Calculated properties

Ca2CdUS6 [#146] by r²SCAN+rVV10 -> valence-band separation Ev1 − Ev2 0.01 eV
Sc4NiRu2Zn [#166] by r2SCAN -> electric field gradient (EFG) Vzz at nickel nuclei 0.45 ×10²¹ V/m², asymmetry parameter η of the Ni EFG tensor 0.00, Ni quadrupolar coupling constant CQ (absolute value) 1.77 MHz, highest Ni NQR frequency 0.883 MHz, electric field gradient (EFG) Vzz at ruthenium nuclei -1.06 ×10²¹ V/m², asymmetry parameter η of the Ru EFG tensor 0.00
Nb4C3 [#160] by r2SCAN -> Nb-4d N(EF) per eV per Nb atom 0.49, C-2p N(EF) per eV per C atom 0.15
SrLaPd [#63] by r²SCAN+rVV10 -> unscreened Drude plasma frequency ħω_p 3.33 eV, unscreened plasma energy (minimum over polarisation directions) 2.50 eV, energy of the lowest-lying plasmon 9.68 eV, plasmonic FOM (−Re ε/Im ε) at 633 nm 0.49, solar absorptance αs (opaque) 44 %, daylight transmittance of a 10 nm film 43 %
Na2Mn2TiSe6 [C2/m] by r2SCAN -> energy offset ΔE to the next same-spin valence band 0.00 eV
Li2Tl [#63] by r2SCAN -> 44 component of the elastic stiffness tensor in Voigt notation 38.1 GPa, 55 component of the elastic stiffness tensor in Voigt notation 5.7 GPa, 66 component of the elastic stiffness tensor in Voigt notation 32.4 GPa
LiAcMgPt2 [#119] by r2SCAN -> electric field gradient (EFG) Vzz at lithium nuclei 0.01 ×10²¹ V/m², electric field gradient (EFG) Vzz at actinium nuclei 17.4 ×10²¹ V/m², asymmetry parameter η of the Ac EFG tensor 0.00, electric field gradient (EFG) Vzz at magnesium nuclei -0.23 ×10²¹ V/m², asymmetry parameter η of the Mg EFG tensor 0.00, Mg quadrupolar coupling constant CQ (absolute value) 1.08 MHz
Cs4CeSm3S8 [R-3m] by r²SCAN+rVV10 -> E_form -2.15 eV/atom
Y2UO6 [Immm] by r2SCAN -> E_form -3.74 eV/atom
BaAlSbS4 [#11] by r²SCAN+rVV10 shifted to the HSE06 gap -> photon energy at which the direct absorption coefficient reaches 1 μm⁻¹ 3.16 eV, calculated absorption onset relative to the band gap 0.08 eV, photon energy at which the direct absorption coefficient reaches 10 μm⁻¹ 3.47 eV, α_direct at λ = 589 nm 0.00 per μm, ideal PCE at 0.5 μm absorber thickness (direct transitions only) 2.9 %
perovskite TlMnF3 by r²SCAN+U -> critical temperature for antiferromagnetic order 66 K, mean-field transition temperature TMF 94 K, asymptotic Curie temperature -106 K, energy width of the spin-wave spectrum 9.7 meV, max. magnon speed 3.6 km/s; vs lab value: Néel temperature 76 K (cubic perovskite, magnetostriction temperature dependence), Curie-Weiss temperature -138 K (cubic perovskite, magnetic susceptibility)
BaMg4Ga2 [Cmmm] by r2SCAN -> density of electronic states at εF 0.46 per eV per atom
Hf2Pt3Au [P4mm] by r2SCAN -> small-sphere absorption in water over the 400–700 nm range 8.3 μm²/μm³, small-sphere absorption in water over the 700–1350 nm range 8.7 μm²/μm³
Mg6Rh5In [#71] by r2SCAN -> bulk modulus B 113 GPa
Sr2BiGeSe5 [#36] by HSE06 -> calculated VBM–CBM gap 0.00 eV
RbAgSe4 [#19] by r²SCAN+rVV10 -> closest Se–Se contact distance 2.36 Å, dNN(Ag–Se) 2.60 Å, dNN(Rb–Se) 3.46 Å